First-principles data

compound, system, theory, remark, result
substitutional Ag replacing one Si atom at a depth of 0.3 Å beneath the Si-terminated C49-TiSi2(021) surface, cell axes ordered a < c < b, rev-vdW-DF2, this method missed its lab check on pure metals; the real surface would probably be partly covered by its own adatoms, "Ag-for-Si substitution energy vs. solid silver and silicon 0.45 eV; seg. energy (ref. like site at depth 5.1 Å, negative favors this site) -0.86 eV"
substitutional phosphorus on an tungsten site in a-W4N, mean value over the sites sampled, PBEsol on r2SCAN geometries, not checked against measurements; a learned potential made the glass, energy of substitution with P and W chemical potentials taken from the bulk elements -0.71 eV